Computed values

Q: What does PBEsol on HSE06 geometries give for Pt replacing Zr (Pt_Zr) in monoclinic ZrO₂ (#14) (charge -3, spin 1/2, about C1 symmetry, nucleus: O with 3 Zr at 2.03 to 2.25 Å, 5.02 Å from the atom with the most spin) (remark: this charge is never the stable one)?
A: The ¹⁷O isotropic hyperfine coupling constant is -2.27 MHz, the electron–nuclear dipolar coupling constant T for ¹⁷O (A∥ = A_iso + 2T) is -1.16 MHz, the ¹⁷O CQ is -0.61 MHz and the Voronoi spin population of the atom is 0.009 electrons.

Task: estimate the r²SCAN-D4//ωB97X-D3(BJ) result for the gas-phase protolysis Co(EtCp)2 + CH3OH → Co(CH3O)(EtCp) + EtCpH (EtCpH: 1-ethylcyclopentadiene) (remark: the same calculation in ωB97M-V missed its lab check on activation energies; the saddle lies below the separated products; part of the path wasn't followed, so the barrier may be higher).
Answer: enthalpy of activation at 298 K (doublet pathway, from separated reactants) 72.7 kJ mol⁻¹

Q: What does r²SCAN+rVV10 give for the band of the up-and-down vibration of H bonded to three W (mixed with the in-plane vibration of H bonded to three W; one mode per cell) at the reacting site after the step EtSH → SEt* + H* (EtSH dissociates at a bond to H) on bare W(110) (1.1 nm² cell) (remark: such values missed their lab check in r2SCAN+rVV10; the product may have lower forms)?
A: The vibrational frequency in the harmonic approximation is 1254 cm^-1 and the harmonic wavenumber after deuteration (H → D) is 887 cm^-1.

Q: What does RPBE give for a 4-atom Fe cluster on TiN(111), with a full layer of F in the places of the next N (lowest form found, unreacted with the surface) (remark: the same calculation in r2SCAN+rVV10 missed its lab check; rests on an intact structure that is metastable against reacting with the surface; an idealized termination)?
A: The Eb/n relative to isolated adatoms (positive = attractive) is 1.53 eV, the ΔE for detaching one adatom to infinite separation on the surface is 2.48 eV, the formation energy per atom relative to the bulk metal is 2.39 eV, the binding energy per atom relative to free atoms (positive = bound) is 1.88 eV and the energy required to break up into separate 2- and 2-atom clusters on the surface is 2.80 eV.

Task: estimate the r2SCAN result for Si at the Σ9 (114)[1-10] symmetric tilt grain boundary in fcc Ir (substituting for Ir, 0.8 solute atoms per nm²) (remark: a lower structure may exist).
Answer: closest Si-Ir approach 2.44 angstrom, QTAIM (Bader) atomic charge of the Si solute 1.31 e and extra boundary-normal displacement of the grains compared with the clean boundary (positive = expansion) -0.03 angstrom

Task: estimate the RPBE//r²SCAN+rVV10 result for the reaction O-H* + GeCl4 → O-GeCl3* + HCl (first ligand exchange) on hydroxylated m-HfO₂(1̄11) with 2.3 terminal and 2.3 bridging OH per nm² (1.31 nm² cell) (remark: not checked against measurements; other bonds change too).
Answer: net energy change from isolated reactants to isolated products 0.72 eV, E(adsorbed products before desorption) − E(separated reactants) 0.68 eV and energy required to desorb the gaseous product 0.03 eV

Q: What does r2SCAN give for one additional O atom incorporated in an amorphous Ru₅₀Ti₅₀ matrix (in one cell, at the most stable site, with nearby atoms Ti 1.94, Ti 1.95, Ti 1.97, Ti 1.98 Å away, without zero-point energy) (remark: not checked against measurements; a learned potential made the glass)?
A: The ΔE_sol per atom from triplet O₂(g) at the lowest-energy site is -4.63 eV.

Task: estimate the PBEsol result for the band of the bend of OH bonded to Si (the higher in wavenumber of 2 such; one mode per cell) at the reacting site after the step O-H* + Hf(MeCp)2Me(OMe) → O-Hf(MeCp)Me(OMe)* + MeCpH on α-cristobalite SiO2(101) with 4.9 single silanols per nm² (1.6 nm² cell) (remark: such values missed their lab check in r2SCAN+rVV10; the product may have lower forms).
Answer: vibrational frequency in the harmonic approximation 1093 cm^-1

Task: estimate the harmonic transition-state theory on optB88-vdW//rev-vdW-DF2 result for Al(CH₃)₂Cl* dissociation to Al(CH₃)₂* + Cl* on the Al/Ni termination of NiAl(110), Cp-precovered at 3.7 nm⁻² (1.64 nm² cell) (remark: the same calculation in rev-vdW-DF2 missed its lab check on clean surfaces' barriers; only an estimate, as no saddle converged; may be too fast, as any rise to the separated fragments isn't counted).
Answer: log10(kf/s⁻¹) at 200 °C 2.6, log10(kf/s⁻¹) at 300 °C 4.3, log10(kf/s⁻¹) at 400 °C 5.5 and log10(reaction probability per collision from the gas) at 300 °C, site blocking by the layer ignored -6.1

Task: estimate the ωB97M-V/C-PCM//B3LYP-D4 result for the aqueous oxidation of the Ge-Si bond of GeH(SiH3)(OH)-SiH3 (a cluster model of SiGe) by ClO⁻ (3 further explicit waters, etchant at 1 mol/L, multistep oxidation) (remark: this method missed its lab check; only the oxidant's O transfer was searched, and its Cl transfer may be much faster; ωB97M-V's barriers for Ge and SiGe are far above those from measured etch rates).
Answer: Gibbs free energy of activation ΔG‡ at 25 °C for the greatest climb from the reactants or any previously reached minimum 36.9 kJ mol⁻¹ and log10 of the Eyring rate constant per bond (s⁻¹) at 25 °C and 1 M etchant 6.3

Q: What does ωB97M-V/SMD//B3LYP-D4 give for the fifth intermediate in the aqueous cleavage of the Si-N bond of Si(NH2)3-NHSi(OH)3 (a cluster model of silicon nitride) by HF with H3O⁺ (3 further explicit waters, etchant at 1 mol/L, its parts already together, associative path; at this point: adduct)?
A: The Si-N WBO (bond to leaving group) is 0.50.

Q: What does r2SCAN give for interstitial Li in TaB2 (P6/mmm) (remark: not checked against measurements; the ideal crystal is unstable in this method; it pushes an atom of B off its site)?
A: The solution energy of Li relative to bulk Li is 5.88 eV.

Task: estimate the binary-encounter-Bethe (BEB) theory on G0W0 levels//ωB97X-D3(BJ) result for gaseous SbMe2(NEt2) (name: (diethylamido)dimethylantimony) (remark: this method missed its lab check).
Answer: maximum total EI cross section 26.2 Å²

Task: estimate the PBEsol ΔSCF on r²SCAN geometries result for C on Si's site next to Cl on C's site in 4H-SiC (P63mc) (4H polytype, charge +3, on the Si site with 4 C at 1.88 to 1.89 Å and the C site with 4 Si at 1.88 to 1.90 Å, atom: Cl with 3 Si at 2.22 to 2.23 Å and 1 C at 2.49 Å, part of the defect) (remark: such values missed their lab check, which had only other elements).
Answer: Cl 2p binding energy minus that of chlorine substituting for carbon in charge state +3 -0.44 eV

Task: estimate the ωB97X-D3(BJ) result for the gas-phase protolysis SiF(OCH3)3 + HF → SiF2(OCH3)2 + CH3OH.
Answer: r(Si–O) of the reacting bond in the first reactant 1.62 angstrom, MBO(Si–O) for the reacting bond in the first reactant 1.24, q(Si) (Hirshfeld, reactant 1) 0.57 e, separation between the H and F atoms of the second reactant's reacting bond 0.93 angstrom and Mayer bond order in reactant 2 of the H–F bond involved in the reaction 0.97

Task: estimate the r²SCAN molecular dynamics result for the recoil ejection of H from the surface of hydrogen-terminated silicon (111) surface (one H per topmost atom) after uptake of 0.9 HF per square nanometer (kick along the outward normal to the H atom, which has 1 H-Si bond to the surface and lies 0.69 Å below the highest atom, 1.15 nm² cell at 0 K) (remark: not checked against measurements).
Answer: est. post-escape outward K.E. of H (recoil energy 3.647 eV) 0.10 eV and est. post-escape outward K.E. of H (recoil energy 5.148 eV) 1.63 eV

Q: What does r2SCAN give for Re substituting for W in amorphous W₃₆Si₁₄N₅₀ (mean over sites) (remark: not checked against measurements; a learned potential made the glass; the electronic state varies in some hops; sites were chosen for an easy hop of the host's atom)?
A: The migration barrier into a neighboring W vacancy is 1.46 eV.

Q: What does r2SCAN give for an La atom dissolved interstitially in amorphous GeO₂ (Fermi level at mid-gap) (remark: not checked against measurements; a learned potential made the glass)?
A: The ground-state charge state is 1 e.

Task: estimate the PW6B95-D3(BJ)//ωB97X-D3(BJ) result for the gas-phase ligand-exchange reaction WOF₄ + Ga(CH₃)₃ → WO(CH₃)F₃ + Ga(CH₃)₂F (remark: not checked against measurements).
Answer: enthalpy change from reactants to products at 298 K 2.0 kJ mol⁻¹

Q: What does DD-r²SCAN give for an Al–H defect pair (Al_Zr–Hᵢ) in ordered Hf₀.₅Zr₀.₅O₂ (#7) (net spin 1 μB at charge +1 and 0 μB at charge 0) (remark: the same atoms are lower as another defect; the host also self-traps holes; from an extrapolated curve; such barriers missed their lab check, and real ones can be far lower)?
A: The height of the crossing point above the initial-state minimum in the configuration coordinate diagram, hole capture at q = 0 is 0.04 eV and the hole capture barrier from Marcus theory (initial charge state 0) is 0.04 eV.

Q: What does r²SCAN+rVV10 with HSE06 band edges give for an interstitial Ta atom (Taᵢ) in paraguanajuatite (Bi₂Se₃) (in the growth that favours it most, with chemical potentials relative to the elements of -1.35 eV for Ta) (remark: a lower state may be missing; an unsure finite-size correction; not checked against measurements)?
A: The formation energy at the VBM for charge state +5 is -0.70 eV and the midgap formation energy is 1.32 eV.

Task: estimate the result of a mean-field microkinetic model on optB88-vdW//rev-vdW-DF2 (worse than guessing on published processes) for thermal ALD of platinum films on Pt(111) from Pt(CH₃)₂(CO)₂, with O₃ as the second reactant (doses: 10 Pa for 2 s then 100 Pa for 10 s, with 5 s purges) (remark: this model missed its lab check; the model has no sink for the precursor's carbon, so any that stays limits growth; saturation is unsure, as dense layers rebuild the surface; self-limited growth).
Answer: net growth per cycle (GPC) of Pt at 100 °C 9.3 atoms/nm², net growth per cycle (GPC) of Pt at 200 °C 9.4 atoms/nm², net growth per cycle (GPC) of Pt at 300 °C 6.4 atoms/nm² and net growth per cycle (GPC) of Pt at 400 °C 5.3 atoms/nm²

Task: estimate the HSE06-D3(BJ)//r²SCAN+rVV10 result for the ligand transfer F* + SiHCl(CH3)2 → Cl* + SiHF(CH3)2, which hands Cl to a top Ga atom (originally bonded to 5 F) on GaF3(01-12) at its fivefold site (2.01 nm² cell) (remark: not checked against measurements; the ligand ends on another atom).
Answer: ΔEr from the lowest-energy bound state found to the separated products 1.30 eV

Task: estimate the ωB97X-D3(BJ) result for gas-phase silyl group transfer between NbI₅ and SiH₂Cl₂ producing Nb(SiHCl₂)I₄ and HI (remark: an atom bridges the metal and another atom in the product).
Answer: S(products) − S(reactants) at 298 K and 1 bar -16.3 J/(mol K) and ΔZPVE from reactants to products -6.4 kJ mol⁻¹

Task: estimate the RPBE on r²SCAN geometries result for Si on C's site in HfC (Fm-3m) (rich limits set by the pure elements or spontaneous vacancies, ignoring other compounds) (remark: not checked against measurements).
Answer: solution energy of Si under Hf-rich conditions, relative to bulk Si 1.94 eV and solution energy of Si under C-rich conditions, relative to bulk Si 3.06 eV

Task: estimate the HSE06 on r²SCAN+rVV10 geometries result for a bilayer of ZrSSe (Se-Zr-S from the bottom) on SnSe2 in AbC AbC stacking (sites lettered from the bottom, anions in capitals, strained to a common lattice) (remark: not checked against measurements).
Answer: top of the valence band at 0.22 of the distance from Γ to M referred to the vacuum level above -6.355 eV, projected weight of the highest-energy valence band state on layer 1 from the bottom 99 %, projected weight of the highest-energy valence band state on layer 2 from the bottom 1 %, EC(M) − E_vac,top -5.018 eV, CBM weight on layer 1 from the bottom 47 % and CBM weight on layer 2 from the bottom 53 %

Task: estimate the r²SCAN+rVV10 result for a loss peak (mostly the C-H stretch of CH3 bonded to N; the higher in wavenumber of 2 such) in the infrared difference spectrum (after less before, reacting groups only, field normal to the surface, 20 cm-1 line width) of the step NMe2* + H* → HNMe2 (earlier: HNMe2 dissociates at a bond to H) on uncovered (111) face of rhodium (1.0 nm² cell) (remark: not checked against measurements; the product may have lower forms).
Answer: integrated IR intensity of a single line as high as the loss peak, per cell 43 km/mol

Q: What does rev-vdW-DF2 give for an ordered monolayer of the carboxylic acid C12H25NO2 (R-COOH → RCOO* + ½ H2, R = 11-aminoundecyl) on bare Ni(111) (3.85 molecules per nm², 1 per cell) (remark: this kind of calculation missed its lab check)?
A: The height of the monolayer's topmost atom above that of the uncoated surface, excluding hydrogen atoms is 12.8 angstrom.

Task: estimate the rev-vdW-DF2 result for an ordered monolayer of the phosphonic acid C6H2F5O3P (R-PO(OH)2 → RPO3H* + ½ H2, R = pentafluorophenyl) on bare RuAl(110) (remark: this kind of calculation missed its lab check; r2SCAN+rVV10's magnetism here may be an artefact).
Answer: grafting density giving the lowest per-molecule energy (of 2.66, 3.19 and 3.99) 3.99 molecules/nm²

Q: What does HSE06 give for a Mn substitutional in diamond (carbon) (charge 0, spin 1/2, about D2d symmetry, nucleus: C with 4 C at 1.51 to 1.55 Å, 2.55 Å from the atom with the most spin, mean of 4 alike)?
A: The smallest-magnitude principal component of the carbon-13 HFC tensor is 21.0 MHz, the principal ¹³C hyperfine coupling constant of intermediate magnitude is 21.3 MHz, the principal ¹³C hyperfine coupling constant of largest magnitude is 28.3 MHz and the core spin-polarisation contribution to the ¹³C Fermi contact term is -1.43 MHz.

Q: What does r²SCAN+rVV10 give for the reaction O-Ti(OiPr)3* → O-TiH(OiPr)2* + Me2C=O (β-hydride elimination; following O-H* + Ti(OiPr)4 → O-Ti(OiPr)3* + iPrOH; the grafted Ti is bonded to one O and one OH of the surface) on hydroxylated anatase TiO2(001), with 4.7 terminal OH per nm² (1.28 nm² cell) (remark: not checked against measurements; the saddle may be that of another motion)?
A: The activation energy is 2.18 eV and the Ea,rev (from adsorbed products) is 0.23 eV.

Task: estimate the r²SCAN+rVV10//rev-vdW-DF2 result for the reaction Mo((CH3)3CN)2Cl2* → Mo(CH3C(CH2)(CH3)N)((CH3)3CN)Cl2* + H* on Mo(110) precovered with 9.1 NH per nm² (1.75 nm² cell) (remark: the same calculation in rev-vdW-DF2 missed its lab check on clean surfaces' barriers; the layer rearranges into a higher form than its reference, and a lower one may exist; the layer has a lower arrangement that the search missed).
Answer: barrier height from the adsorbed reactant to the transition state 0.99 eV